Ir Σ11(113) GB + 2 H_i (sites 1, 2) + O_Ir (loose site) + Si_Ir (tight site) in a ×2 cell by PET-MAD (a learned potential) => mean segregation energy ΔE_seg per point defect -0.455 eV, GB energy -0.736 J/m², excess volume per unit area 1.55 Å
O jump along Ge–CH2–Si(IV) (substitutional Ge at one Si(IV) site and CH2 at the O site) in amorphous SiO2 with an oxygen-vacancy defect (across 37: Si–O–Si = 147°) by PET-MAD (a learned potential) => ΔE of the hop -0.937 eV, hopping barrier 2.42 eV
O/Ru(1 ML)/Pt(111) (300 L O2 dosed at 600 K) by kinetic Monte Carlo on PET-MAD (a learned potential) => O* coverage 0.89 ML
O adsorbed on monolayer Co on Re(0001) under -4.8% strain by BEEF-vdW (Quantum ESPRESSO) => ΔE_ads(O, θ = 1/4 ML) -2.86 eV, differential O chemisorption energy (1/4 → 1/2 ML) -2.07 eV, work function shift at 1/4 ML coverage 0.89 eV